First-principles data

Q: What does optB86b-vdW give for the (010) surface of lithium azide (LiN3) [C2/m] (11.5 Å film)?
A: The valence band maximum below the vacuum level is 6.0 eV.